HSE06@PBE run on InGa3Al2N6 (R3), +3% biaxial strain in the (0001) plane, other dimensions held finished: computed smallest direct gap = 2.711 eV
PBE run on orthorhombic Pb2SnTiO6 (Pmm2), [100]–[010] shear strain: +4.5% finished: computed smallest direct gap = 1.890 eV